Calculated properties

Ni-Hg-Au compound Ni₁₀HgAu (C2/m) / SevenNet-0 (machine-learned potential) / ΔEf 0.1 eV/atom
C49 TiSi2 (Cmcm) / DFT (PBEsol) / ΔEf -0.7 eV/atom [experiment: TiSi2 (Fddd): formation enthalpy = -42.9 kcal/mol, or -0.62 eV/atom (298 K)]
La3Ag2Al4 (C2/m) / MS0 (remark: doubtful: it includes the strain energy of another functional's geometry) / ΔEf -0.5 eV/atom
ordered Sn₁.₅Si₁.₅N₄ (Pm) / MACE-MPA-0 (machine-learned potential) / ΔEf -0.4 eV/atom
Hf-Rh-Pd compound Hf₄RhPd (Cmmm) / DFT-LDA (remark: doubtful: it includes the strain energy of another functional's geometry) / ΔEf -0.6 eV/atom
Ru-Pt-Pd compound RuPt₅Pd₄ (P4/mmm) / N12 (remark: doubtful: it includes the strain energy of another functional's geometry) / ΔEf 0.0 eV/atom
cesium aluminum hydride Cs₂AlH₅ (P4/mmm) / DFT (r2SCAN) / ΔEf -0.3 eV/atom
Co-Cu compound Co₃Cu₄ (R3̄m) / rMS-RPBEl (remark: doubtful: it includes the strain energy of another functional's geometry) / ΔEf 0.1 eV/atom